crystal  system  method  remark  O K-edge XANES onset energy at σ = 0.25 Mb [eV]  center of mass of the O K-edge XAS spectrum between 528 and 548 eV [eV]  E_peak (O K-edge XAS, peak 1 of 4) [eV]  E_peak (O K-edge XAS, 2nd of 4 peaks) [eV]  O K-edge XANES peak position (peak 3 of 4) [eV]  location of the 4th of 4 maxima in the O K-edge absorption cross-section [eV]
underdense amorphous InGaZnO4 of density 5.24 g/cm³  O atom (neighbours Ga at 1.79 Å (which has 4 O), Ga at 1.79 Å (4 O); 2.98 Å from the defect) at an O vacancy (charge +2; the missing O was bonded to 2 In and 2 Zn; nearest metals Zn at 2.3 Å, Zn at 3.1 Å, In at 3.1 Å and In at 3.2 Å), spectrum broadened by 1 eV, photon energies calibrated using the experimental ZnO peak  LAK with a full core hole on r²SCAN geometries  such values missed their lab check; a learned potential made the glass  531.41  538.32  534.9  536.9  540.8  543.1